First-principles data

formula  symmetry  method  DOS near E_F (about ±0.2 eV) [states/eV per atom]  maximum site-projected spin moment [μ_B]
WVS2Se2  P-6m2  DFT (LDA)  0.528  0.004